PBE run on HfW (Pm-3m) (remark: doubtful: it includes the strain energy of another functional's geometry) finished: energy relative to the P4/mmm phase = -148.3 meV atom⁻¹
SevenNet-l3i5 (machine-learned potential) run on CdCoO3 (P4/mmm), initialized in the P4/mbm phase finished: energy relative to the P4/mmm phase = 0.00 meV atom⁻¹
SCAN run on wurtzite InAs (P63mc) (remark: doubtful: it includes the strain energy of another functional's geometry) finished: energy relative to the P4/mmm phase = -447.1 meV atom⁻¹
TPSS run on lithium indium oxide (LiInO2) (R-3m) (remark: doubtful: it includes the strain energy of another functional's geometry) finished: energy relative to the P4/mmm phase = -250.8 meV atom⁻¹